Task: estimate the one-shot HSE06 on r²SCAN+rVV10 orbitals and geometries result for a vacuum-separated HfO2 (-111) slab containing 5 cation layers and constructed from the monoclinic structure (space group P21/c) (H2O adsorbed on both faces, 3 per 44 Å² on each) (remark: not checked against measurements; sensitive to the arrangement of H; the k-mesh can miss a band edge).
Answer: ionisation potential averaged over the two faces 6.84 eV, mean of the top- and bottom-surface EAs 1.04 eV and calculated E_gap (counting any surface states) 5.8 eV